First-principles data

Within r2SCAN, HfTaN₃ in Pnma, orthorhombic is found to have an enthalpy of formation of -1.49 eV/atom. NaTlPuF6 in P-31c was studied in r2SCAN, where its enthalpy of formation equals -3.22 eV/atom. Within r2SCAN, Na₆GaF₁₂ in R-3, rhombohedral is found to have an enthalpy of formation of -2.50 eV/atom. Within r2SCAN, Sc₂CoGaC in P4/mmm, tetragonal is found to have an enthalpy of formation of -0.53 eV/atom. InTe2 in Cmcm was studied in r2SCAN+rVV10, where its enthalpy of formation equals -0.29 eV/atom. Within r2SCAN+rVV10, InSn(BF4)F2 in C2 is found to have an enthalpy of formation of -2.57 eV/atom. WFe₂B in Cmcm, orthorhombic was studied in r2SCAN, where its enthalpy of formation equals -0.18 eV/atom. NdMnPO in P4/nmm was studied in r2SCAN, where its enthalpy of formation equals -2.15 eV/atom. CaYZn₂ in Fm-3m, cubic was studied in r2SCAN, where its enthalpy of formation equals -0.31 eV/atom. Within r2SCAN, ZrVMo in Imma, orthorhombic is found to have an enthalpy of formation of -0.10 eV/atom. Si2NCl5 in P21/c was studied in r2SCAN+rVV10, where its enthalpy of formation equals -1.44 eV/atom. LiAc(CN₂)₂ in P2₁/m, monoclinic was studied in r2SCAN, where its enthalpy of formation equals -0.89 eV/atom. Within r2SCAN, Ta₃NbSn in C2/c, monoclinic is found to have an enthalpy of formation of -0.01 eV/atom. LuTiO₃ in Cc, monoclinic was studied in r2SCAN+U, where its enthalpy of formation equals -3.54 eV/atom. NiV₃(PO₄)₄ in Pm, monoclinic was studied in r2SCAN+U, where its enthalpy of formation equals -2.40 eV/atom. Ti₂Ru₅AlB₂ in P4/mbm, tetragonal was studied in r2SCAN, where its enthalpy of formation equals -0.68 eV/atom. Within r2SCAN, BaCuSn in C2/m is found to have an enthalpy of formation of -0.47 eV/atom. Within r2SCAN, CsScH2As2O8 in P-1 is found to have an enthalpy of formation of -1.92 eV/atom. Within r2SCAN, PtAgAuZn in P4mm, tetragonal is found to have an enthalpy of formation of -0.27 eV/atom. AgGa₆Al₁₂ in R-3, rhombohedral was studied in r2SCAN, where its enthalpy of formation equals 0.12 eV/atom. La₂MgAlTe₅ in Cmc2₁, orthorhombic was studied in r2SCAN+rVV10, where its enthalpy of formation equals -1.29 eV/atom. Within r2SCAN, TiIrP in P2₁/m, monoclinic is found to have an enthalpy of formation of -1.11 eV/atom. Nb₅PdAu₄ in P4/mmm, tetragonal was studied in r2SCAN, where its enthalpy of formation equals -0.17 eV/atom. Within r2SCAN, Cu₃AgIn in C2/m, monoclinic is found to have an enthalpy of formation of 0.04 eV/atom. La2PdCu in Amm2 was studied in r2SCAN, where its enthalpy of formation equals -0.49 eV/atom. CuInUSe₃ in Cmcm, orthorhombic was studied in r2SCAN+rVV10, where its enthalpy of formation equals -0.93 eV/atom. Within r2SCAN, SrZnIrO₅ in C2/c, monoclinic is found to have an enthalpy of formation of -1.61 eV/atom. Within r2SCAN, NaMgAsO₄ in Pnma, orthorhombic is found to have an enthalpy of formation of -2.12 eV/atom. NbAuZn₄ in P6/mmm, hexagonal was studied in r2SCAN, where its enthalpy of formation equals -0.13 eV/atom. TaMn₄Ga in F-43m, cubic was studied in r2SCAN, where its enthalpy of formation equals 0.00 eV/atom. RbAgHfTeSeS in P2₁/m, monoclinic was studied in r2SCAN+rVV10, where its enthalpy of formation equals -1.23 eV/atom. Within r2SCAN+rVV10, Mg₂GeI₆ in P-31m, trigonal is found to have an enthalpy of formation of -0.92 eV/atom.